Simulation summary

Sc$_4$N$_2$O$_3$ (#12) / OFR2 (remark: doubtful: it includes the strain energy of another functional's geometry) / formation energy per atom -2.79 eV/atom
Mg$_4$SSe$_3$ (#221), uniaxial [001] strain of -1.5%, laterally clamped / DD-r²SCANH / theoretical direct band gap 3.411 eV
AuAs (Cmcm) / SOGGA / volume per atom 20.8 Å³/atom
cubic MnZrF$_6$ (#225), +1% equibiaxial strain in (001), other strain components zero / HSE06 / minimum optical phonon frequency ω$_{min}$ at the Γ point (imaginary modes negative) 49.59 cm-1